First-principles data

Within transition-state theory on ωB97M-V//r2SCAN+rVV10, the reaction [C4H7O2]* + HfCp(NMe2)3 → NMe2* + [C4H7O2]Hf(C5H5)(NMe2)2* (HfCp(NMe2)3 = (cyclopentadienyl)tris(dimethylamido)hafnium) at a full inhibitor layer of butanoic acid (bound by nPrCOOH + OH* → C4H7O2* + H2O; 5.0 per nm²), less one molecule per cell, on a-HfO2 with an OH site density of 6.7 sites/nm² (1.19 nm² supercell, gas pressure 10 Pa) (remark: not checked against measurements; from a constrained structure, not a true saddle; one patch of a glass that a learned potential made; with estimated vibrations) is found to have a lg(k/s⁻¹) for the reaction starting from the adsorbed state, 250 °C of -28.4. SiGe cluster model GeH(SiH3)F-H undergoing Ge-H oxidation by H2O2 in water (multistep oxidation in 1 M etchant with 3 extra explicit solvent waters) was studied in DLPNO-CCSD(T)/CBS//B3LYP-D4 plus ωB97M-V/SMD solvation (remark: this method missed its lab check), where its G_rel of the reactant complex (RC) at 25 °C, with the infinitely separated reactants set to zero equals 31.4 kJ/mol, its Gibbs energy of the addition intermediate at 25 °C measured from the isolated reactants equals 84.6 kJ/mol, its G(TS2) − G(separated reactants) at 25 °C (TS2: H–O formation, Ge–H and O–O cleavage) equals 148.2 kJ/mol and its relative Gibbs energy of the post-reaction complex (25 °C, separated reactants as zero) equals -366.4 kJ/mol. the reaction CCO* → C2* + O* on Ir(211) was studied in harmonic transition-state theory on rev-vdW-DF2 (remark: this method missed its lab check on barriers), where its log10(kf/s⁻¹) at 200 °C equals -4.8, its log10(kf/s⁻¹) at 300 °C equals -1.8, its log10(kf/s⁻¹) at 400 °C equals 0.4 and its log10 of the backward rate constant in site⁻¹ s⁻¹ at 300 °C and unit coverages equals -4.8. Within HSE06 (partly with r2SCAN force constants) + T-matrix and Boltzmann transport, Sn_Ga in Ga1 P1 (q = +1, defect density 1×10²⁰ cm⁻³, without phonon-carrier scattering) (remark: the same calculation in r2SCAN missed its lab check on dopants that give free carriers) is found to have a κ_lat at 300 K with the defects modeled as pure mass disorder of 62.9 W m-1 K-1. Within vdW-DF2, HBr(ads) on clean Al(111) (coverage 0.91 per nm², reacted: split into Br (on Al) and H (on Al), 1 Br-H bond opened) (remark: the same calculation in r2SCAN+rVV10 missed its lab check; other products may be lower) is found to have a reactive adsorption energy from the gas (negative if exothermic) of -1.50 eV. Within rev-vdW-DF2, a CHCHCHC adsorbate on γ-phase TiAl(110) with Al termination is found to have a shortest C–Ti bond length between adsorbate and surface of 2.05 Å, a shortest C–Al bond length between adsorbate and surface of 2.09 Å, a shortest H–Ti bond length between adsorbate and surface of 2.13 Å, a d_max(C-C) within the adsorbate of 1.46 Å and a longest C-H bond length in the adsorbate of 1.13 Å. Within harmonic transition-state theory on r2SCAN+rVV10//rev-vdW-DF2, the reaction Cu(hfac)(vtms)* → Cu(CF3C(O)CC(CF3)O)(vtms)* + H* on Al-terminated θ-CuAl2(001) precovered with 15.9 Al per nm² (1.83 nm² cell, hfac: hexafluoroacetylacetonate, vtms: vinyltrimethylsilane, SiC5H12) (remark: the same calculation in rev-vdW-DF2 missed its lab check on clean surfaces' barriers; the barrier may be far too high, as the path may not begin at the reactant's lowest pose; may be too fast, as any rise to the separated fragments isn't counted) is found to have a log10 of the reactive sticking coefficient at 300 °C of -0.4. Within ωB97M-V with measured sublimation enthalpies, the reaction 5 Al(C2H5)3(g) + TaBr5(g) → Ta(s) + 5 Al(C2H5)2Br(g) + 5/2 C2H4(g) + 5/2 C2H6(g) (remark: this method missed its lab check) is found to have a reaction enthalpy ΔH at T = 298 K of -2.71 eV. the gas-phase dissociative electron attachment e⁻ + SiMeI → SiI⁻ + CH3 was studied in r2SCAN-D4//ωB97X-D3(BJ) (remark: not checked against measurements), where its 0 K thermochemical limit for the reaction equals 1.15 eV. Within ωB97X-D3(BJ), gaseous SiF2(NHMe)⁺ (singlet, cation of: difluoro(methylamido)silicon) is found to have a stockholder (Hirshfeld) charge on Si of 0.94 e, a per-atom F Hirshfeld charge of -0.09 e and a Hirshfeld charge on the methylamido ligand of 0.24 e. V_Si in Ni1 Si1 (space group Pnma, orthorhombic) was studied in RPBE + dilute-defect thermodynamics (remark: not checked against measurements), where its low-temperature effective formation energy at exact stoichiometry equals 1.26 eV. zinc blende Al0.75Sc0.25N with Y on 12.5% of the cation sites (stress-free, one quasi-random Al30Sc12Y6N48 cell) was studied in HSE06 on r2SCAN+rVV10 geometries (remark: not checked against measurements), where its E − Ewz equals 127.6 meV per formula unit.